[r2SCAN+rVV10] Tl2PtI5 (Fmmm): luminous transmittance of a 10 nm thick film = 70 %, hyperbolic spectral bandwidth Δ(ħω) = 1.00 eV, mean imaginary part of the interband dielectric function from 800 to 2500 nm = 0.45
[r²SCAN] Ca5Mg (P4/mmm): luminous transmittance of a 10 nm thick film = 64 %, hyperbolic spectral bandwidth Δ(ħω) = 0.00 eV, mean imaginary part of the interband dielectric function from 800 to 2500 nm = 21